DFT results

product complex in the Hf(SiH3)F3 + HF silylation channel of the gas-phase HfF4 + SiH4 reaction, total electron spin 0 / ωB97X-D3(BJ) / scissile Hf–F bond distance 2.40 Å / Mayer bond order (MBO) of the Hf–F bond cleaved during the reaction 0.23 / scissile H–Si bond distance 2.39 Å / Mayer bond order (MBO) of the H–Si bond cleaved during the reaction 0.06 / d(Hf–Si) for the bond formed by the reaction 2.75 Å / Mayer bond order of the new Hf–Si bond made by the reaction 0.83
Mo (Im-3m), free-standing 3 nm thick (111) film, 33 atomic layers / PBEsol + non-self-consistent spin-orbit coupling on rescaled r²SCAN geometries / Fermi-level DOS per atom 0.691 states/(eV atom)
NF3 adsorbed on bare NiAl(110), coverage 1.08 per nm², intact / r²SCAN+rVV10 (remark: this method missed its lab check; at best metastable, as a reacted form is lower in r2SCAN+rVV10) / electronic adsorption energy ΔE_ads, exothermic negative -0.17 eV
gas-phase oxidative addition Ru(dmbd)(CO)2 + SiH2Cl2 → RuH(SiHCl2)(dmbd)(CO)2, dmbd: 2,3-dimethylbutadiene / ωB97X-D3(BJ) (remark: the bond is only partly broken in the product) / interatomic distance of the former Si–H bond in the product 1.90 Å / Mayer bond order between the formerly bonded Si and H atoms in the product 0.31 / length of the newly formed Ru–Si bond in the product 2.37 Å / Mayer bond order of the product's new ruthenium–silicon bond 0.74 / length of the newly formed Ru–H bond in the product 1.63 Å / Mayer bond order of the product's new ruthenium–hydrogen bond 0.59
short-circuited Al(001)/PbZr0.5Ti0.5O3(001)/Al(001) capacitor with a tetragonal P4mm film, 17 cation planes thick, ending in PbO, ordered alloy, fcc Al strained to fit the film, abrupt single-domain model / TASK on r²SCAN+rVV10 geometries (remark: the same calculation in r2SCAN+rVV10 missed its lab check; an electrode reconstructed; includes any change in the interface's bonding) / switching-induced shift of the electron injection barrier (P away from minus toward the electrode) 0.87 eV
formation of the OH⁻ fragment ion from gas-phase GeCl(OH)2⁻ by neutral loss of GeCl(OH) / ωB97M-V//ωB97X-D3(BJ) (remark: not checked against measurements) / dissociation energy at 0 K 3.43 eV
thermal ALD of Al3Sc on Al/Sc-terminated Al3Sc(111) from Sc(N(CH3)2)3, then Al(CH3)2Cl, then H2, doses: 10 Pa for 2 s then 100 Pa for 10 s then 100 Pa for 10 s, with 5 s purges / a mean-field microkinetic model on r²SCAN+rVV10//rev-vdW-DF2 (worse than guessing on published processes) (remark: this model missed its lab check; growth from the precursor alone may be false; the model has no sink for the precursor's carbon, so any that stays limits growth; saturation is unsure, as dense layers rebuild the surface; no growth of Al3Sc, with solid C favoured; that may be false, as this functional puts deposition too far uphill; not yet steady) / net areal density of Al atoms added per cycle at 200 °C 0.00 atoms/nm² / net areal density of Sc atoms added per cycle at 200 °C 0.00 atoms/nm²
antipolar orthorhombic (Pbca) ZrO2 with C on 6.25% of the cation sites, stress-free, one quasi-random Zr30C2O64 cell / r²SCAN+rVV10 / unit-cell volume per cation site 33.72 Å³
W_2 cluster on fluorinated α-Al2O3(0001) (15.3 bridging F/nm²), lowest-energy structure found, unreacted with the surface / r²SCAN+rVV10 (remark: this method missed its lab check; the flat form isn't level) / binding energy per atom relative to isolated adatoms (positive = bound) 1.88 eV / detachment energy of one atom to an isolated adatom 3.76 eV / energy per atom relative to the bulk metal 6.31 eV / energy released per atom on forming the adsorbed cluster from free gas-phase atoms (positive if exothermic) 2.05 eV
noncrystalline SiO2 surface with 4.1 OH per 100 Å², etch step (*O)2Si(OH)2 + H2O(g) + H2O(g) → (*O)Si(OH)3 + *OH + H2O(g) (H2O breaking the Si-O back bond, with a second H2O as the proton's relay; once the site has reacted with 1 H2O), initial d(Si-O) = 1.62, 1.63, 1.63, 1.64 Å at the reacting Si, 1.63 Å bond broken, cell area 1.45 nm² / HSE06-D3(BJ)//r²SCAN+rVV10 with a ωB97M-V cluster correction (remark: not checked against measurements; one patch of a glass that a learned potential made; one site of one small amorphous model; the surface is metastable, as it has a lower form) / pre-reaction coadsorption energy of the two molecules (negative values indicate binding) -1.30 eV / reaction energy from separated reactants to separated products -0.38 eV / reaction energy before product desorption (relative to isolated reactants) -0.90 eV / energy required to desorb the volatile reaction product 0.51 eV
short-circuited Rh/o-Hf0.5Zr0.5O2/Rh heterostructure (polar Pca2_1 phase, all layers (111)-oriented), 4 cation layers thick, ordered alloy, fcc Rh strained to match the film, abrupt interfaces, single domain, polarization relative to cubic fluorite / r²SCAN+rVV10 (remark: not checked against measurements; rough, as the film has no bulk-like middle) / fraction of the bulk out-of-plane polarization retained at the center of the film 107 %
TiO2 anatase, film with +1% equibiaxial strain in the (001) plane, I41/amd symmetry, ideal anatase axes ordered a ≤ b, monodomain, cell fully clamped, 0 K / r²SCAN+rVV10 with PBEsol's Born charges and ε∞ (remark: this method missed its lab check) / large-signal out-of-plane permittivity over ±1 MV/cm 27.4 / out-of-plane induced polarization at 1 MV/cm 2.34 μC cm⁻² / out-of-plane energy storage density at 1 MV/cm 1.17 J/cm³